Computed values

α-aluminium oxide in R-3c, No. 167, substitutional C impurity at the Al site adjacent to a substitutional F impurity at the O site (CAl–FO), charge +1, spin 1/2, about C1 symmetry, nucleus: O with 1 C at 1.39 Å and 3 Al at 1.97 to 2.16 Å, 1.39 Å from the atom with the most spin | r²SCAN on HSE06 geometries | ¹⁷O C_Q -9.16 MHz | spin density integrated over the atom's Voronoi cell 0.065 electrons
monoclinic hafnium dioxide in P2_1/c, No. 14, substitutional Sn impurity at the Hf site adjacent to the Li interstitial (Sn_Hf–Li_i), charge 0, spin 1/2, about C1 symmetry, nucleus: O with 2 Hf at 2.03 to 2.12 Å, 1 Sn at 2.18 Å and 1 Li at 2.21 Å, 2.18 Å from the atom with the most spin | r²SCAN on HSE06 geometries (remark: this charge is never the stable one) | ¹⁷O C_Q -2.34 MHz | spin density integrated over the atom's Voronoi cell 0.076 electrons